First-principles data

| crystal | system | functional | remark | result |
|---|---|---|---|---|
| hydroxylated monoclinic ZrO2(-111), with 4.5 bridging OH per nm² | S atom (in C6H5S; bonded to C, and to Zr of the surface; accepting an H bond from O) of reacted PhSH (split into C6H5S (on Zr) and H (on O)), coverage 0.75 per nm² | r²SCAN+rVV10 | other products may be lower | interatomic distance between bonded S and C atoms 1.76 Å; r(S_ads–Zr_surf) 2.73 Å; H···acceptor distance of the hydrogen bond accepted from O 2.03 Å; vertical position with respect to the top non-H surface atom prior to adsorption 1.5 Å |
| bare RuAl(110) | S atom (bonded to C, and to Ru and Al of the surface) of intact adsorbed COS, coverage 1.00 per nm² | r²SCAN+rVV10 | at best metastable, as a reacted form is lower | interatomic distance between bonded S and C atoms 1.81 Å; r(S_ads–Ru_surf) 2.41 Å; r(S_ads–Al_surf) 2.45 Å; vertical position with respect to the top non-H surface atom prior to adsorption 2.1 Å |